First-principles data

| formula | symmetry | functional | density of states within about 0.2 eV of the Fermi level [states/eV per atom] |
|---|---|---|---|
| BaPdZnAs2 | C2/m | r2SCAN | 0.438 |